Computed values

| Compound | Space group | Case | Theory | Remark | Nearest-neighbor Li-N distance (charge state 0) [Å] | Δr(Li) from the lattice site, q = 0 [Å] | Nearest-neighbor Li-N distance (charge state -2) [Å] | Δr(Li) from the lattice site, q = -2 [Å] | Nearest-neighbor Li-N distance (charge state -3) [Å] | Δr(Li) from the lattice site, q = -3 [Å] |
|---|---|---|---|---|---|---|---|---|---|---|
| CN4Si2 | #41 | Li_C defect | DFT-r2SCAN | this charge state isn't settled | 1.95 | 2.13 | 1.84 | 1.04 | 1.94 | 0.87 |